First-principles data

We ran r²SCAN+rVV10 on amorphous Si94N6 at 2.399 g/cm³ (remark: a learned potential made the glass) and found that its Young's modulus E is 121 GPa, its mean coordination number (MCN) is 3.94, its average bond length is 2.299 angstrom, its formation energy E_f is 0.169 eV/atom and its hydrostatic stress (compression positive) is 0.82 GPa.
When amorphous C35H28Si27O10 at 2.338 g/cm³ is calculated with r²SCAN+rVV10 (remark: a learned potential made the glass), the Young's modulus E is 158 GPa, the average bond length is 1.812 angstrom, the formation energy E_f is -0.378 eV/atom and the hydrostatic stress (compression positive) is 0.32 GPa.
We ran r²SCAN+rVV10 on a-B24C47H18N11 (ρ = 2.899 g/cm³) (remark: a learned potential made the glass) and found that its Young's modulus E is 503 GPa, its mean coordination number (MCN) is 3.87, its average bond length is 1.537 angstrom, its formation energy E_f is 0.229 eV/atom and its hydrostatic stress (compression positive) is 29 GPa.
We ran r²SCAN+rVV10 on amorphous Si73C27 at 2.150 g/cm³ (remark: a learned potential made the glass) and found that its Young's modulus E is 112 GPa, its average bond length is 2.145 angstrom, its formation energy E_f is 0.346 eV/atom and its hydrostatic stress (compression positive) is -5.5 GPa.
When a-Ge38Te62 (at.%) is calculated with r²SCAN+rVV10 (remark: a learned potential made the glass), the Young's modulus E is 22.2 GPa, the mean coordination number (MCN) is 2.75, the average bond length is 2.692 angstrom and the formation energy E_f is 0.0589 eV/atom.
We ran r²SCAN+rVV10 on a-C0.5H0.5 (ρ = 2.073 g/cm³) (remark: a learned potential made the glass) and found that its Young's modulus E is 200 GPa, its mean coordination number (MCN) is 3.70, its average bond length is 1.498 angstrom, its formation energy E_f is 0.143 eV/atom and its hydrostatic stress (compression positive) is 21 GPa.
When a-Si40N31C29 (ρ = 2.470 g/cm³) is calculated with r²SCAN+rVV10 (remark: a learned potential made the glass), the Young's modulus E is 188 GPa, the mean coordination number (MCN) is 3.39, the average bond length is 1.785 angstrom, the formation energy E_f is -0.261 eV/atom and the hydrostatic stress (compression positive) is -6.3 GPa.
When a-C20H7Si73 (ρ = 2.381 g/cm³) is calculated with r²SCAN+rVV10 (remark: a learned potential made the glass), the Young's modulus E is 138 GPa, the average bond length is 2.173 angstrom, the formation energy E_f is 0.245 eV/atom and the hydrostatic stress (compression positive) is -2.6 GPa.
When a-C94H6 (ρ = 3.367 g/cm³) is calculated with r²SCAN+rVV10 (remark: a learned potential made the glass), the Young's modulus E is 908 GPa, the mean coordination number (MCN) is 3.87, the average bond length is 1.512 angstrom, the formation energy E_f is 0.587 eV/atom and the hydrostatic stress (compression positive) is 27 GPa.
When a-Si95B5 (ρ = 2.241 g/cm³) is calculated with r²SCAN+rVV10 (remark: a learned potential made the glass), the Young's modulus E is 115 GPa, the average bond length is 2.338 angstrom, the formation energy E_f is 0.288 eV/atom and the hydrostatic stress (compression positive) is -1.6 GPa.
We ran r²SCAN+rVV10 on a-C7H36Si57 (ρ = 1.835 g/cm³) (remark: a learned potential made the glass) and found that its Young's modulus E is 58.9 GPa, its mean coordination number (MCN) is 3.96, its average bond length is 2.335 angstrom, its formation energy E_f is 0.114 eV/atom and its hydrostatic stress (compression positive) is -0.10 GPa.
When a-C42H23Si35 (ρ = 2.383 g/cm³) is calculated with r²SCAN+rVV10 (remark: a learned potential made the glass), the Young's modulus E is 197 GPa, the average bond length is 1.892 angstrom, the formation energy E_f is 0.0745 eV/atom and the hydrostatic stress (compression positive) is -4.2 GPa.